| Formula | Space group | Case | Method | Palladium Bader net charge in the minimum-energy state [e] | μ(Pd) in the lowest-energy state [μB] | Relaxation volume in the lowest-energy state [Å^3] | Shortest Pd-Mo distance in the lowest-energy state [Å] | Shortest Pd-C distance in the lowest-energy state [Å] |
|---|---|---|---|---|---|---|---|---|
| Mo2C | Pbcn | Pd migration by the interstitial mechanism, axes a < c < b | DFT-r2SCAN | -0.59 | 0 | 17.3 | 2.32 | 2.33 |